DFT results

LiAg4Cl5 [P3m1] by r²SCAN+rVV10 => nearest neighbours (Li–Cl) 2.31 Å, nearest neighbours (Ag–Cl) 2.50 Å
TiNi12Zn3 [P4/mmm] by DFT (r2SCAN) => formation energy -0.20 eV/atom